Task: estimate the r2SCAN+rVV10 result for the removal of one surface atom as SiH3(g) on H-passivated 4H-SiC(000-1), one H on each outermost C, after 6.1 H per nm² have been taken up (0.98 nm^2 surface supercell) (remark: not checked against measurements; a rebuilt layer, which a real surface needn't reach; an upper bound; on the hexagonally stacked one of this polytype's two terraces).
Answer: removal energy (at the easiest site found, with any ligands taken from the surface) 3.47 eV

Task: estimate the r2SCAN+rVV10 result for the removal of one surface atom as AgO(g) on O adsorbed on clean Ag(100), coverage 9.0 nm⁻² (1.33 nm^2 surface supercell) (remark: not checked against measurements; a rebuilt layer, which a real surface needn't reach; an upper bound).
Answer: removal energy (at the easiest site found, with any ligands taken from the surface) 5.34 eV

Task: estimate the HSE06//r2SCAN+rVV10 result for the removal of one surface atom as AlF3(g) on AlN(10-10) with each uppermost Al singly capped by F and each uppermost N by H, at 8.6 adsorbed HF per nm² (0.93 nm^2 surface supercell) (remark: not checked against measurements; a rebuilt layer, which a real surface needn't reach; an upper bound).
Answer: removal energy (at the easiest site found, with any ligands taken from the surface) 2.58 eV

Q: What does HSE06//r2SCAN+rVV10 give for the removal of one surface atom as GeCl4(g) on initially clean Ge(100)-p(2×2) with buckled dimers after adsorption of 9.4 Cl atoms per nm² (1.28 nm^2 surface supercell) (remark: not checked against measurements; a rebuilt layer, which a real surface needn't reach; an upper bound)?
A: The removal energy (at the easiest site found, with any ligands taken from the surface) is 0.54 eV.

Task: estimate the HSE06//r2SCAN+rVV10 result for the removal of one surface atom as HfF4(g) on fluorinated monoclinic HfO2(001), with 7.6 bridging F per nm², after replacing 0.9 O per nm² by 2 F each (1.05 nm^2 surface supercell) (remark: not checked against measurements; a rebuilt layer, which a real surface needn't reach; an upper bound; the starting surface has a lower form).
Answer: removal energy (at the easiest site found, with any ligands taken from the surface) 4.10 eV

Task: estimate the RPBE//r2SCAN+rVV10 result for the removal of one surface atom as CCl4(g) on diamond(111), with one H on each top C atom, after replacing 13.7 H per nm² by Cl (0.88 nm^2 surface supercell) (remark: not checked against measurements; an upper bound; its electronic state is in doubt; this coverage is unstable against its neighbours, or a lower structure was missed).
Answer: removal energy (at the easiest site found, with any ligands taken from the surface) -1.50 eV

Q: What does RPBE//r2SCAN+rVV10 give for the removal of one surface atom as RhCl3(g) on initially bare Rh(100), after adsorbing 3.5 Cl per nm² (1.15 nm² cell) (remark: not checked against measurements; an upper bound)?
A: The removal energy (at the easiest site found, with any ligands taken from the surface) is 5.42 eV.

Q: What does r2SCAN+rVV10 give for the removal of one surface atom as H2O(g) on surface formed by adsorbing HCl on bare rutile GeO2(110) at an areal density of 1.9 nm⁻² (1.07 nm^2 surface supercell) (remark: not checked against measurements; an upper bound; sensitive to the slab's thickness)?
A: The removal energy (at the easiest site found, with any ligands taken from the surface) is 4.41 eV.

Q: What does RPBE//r2SCAN+rVV10 give for the removal of one surface atom as NO(g) on clean ZrN(100) surface after uptake of 19.1 O atoms/nm² (0.84 nm^2 surface supercell) (remark: not checked against measurements; a rebuilt layer, which a real surface needn't reach; an upper bound; the slab may be too thin)?
A: The removal energy (at the easiest site found, with any ligands taken from the surface) is 2.06 eV.

Q: What does rev-vdW-DF2//r2SCAN+rVV10 give for the removal of one surface atom as SrBr2(g) on TiO2-terminated tetragonal SrTiO3(001), initially bare, with 2.5 O per nm² each replaced by 2 Br (1.21 nm^2 surface supercell) (remark: not checked against measurements; a rebuilt layer, which a real surface needn't reach; an upper bound)?
A: The removal energy (at the easiest site found, with any ligands taken from the surface) is 3.93 eV.

Task: estimate the RPBE//r2SCAN+rVV10 result for the removal of one surface atom as SiBr(g) on initially bare Si(111), with adatoms and rest atoms (2×2), after adsorbing 3.9 Br per nm² (1.53 nm² cell) (remark: not checked against measurements; an upper bound).
Answer: removal energy (at the easiest site found, with any ligands taken from the surface) 3.89 eV

Q: What does HSE06//r2SCAN+rVV10 give for the removal of one surface atom as H2O(g) on initially clean α-MoO3(010) surface after adsorption of 5.4 HCl molecules per nm² (1.29 nm^2 surface supercell) (remark: not checked against measurements; a rebuilt layer, which a real surface needn't reach; an upper bound; the slab may be too thin)?
A: The removal energy (at the easiest site found, with any ligands taken from the surface) is 3.61 eV.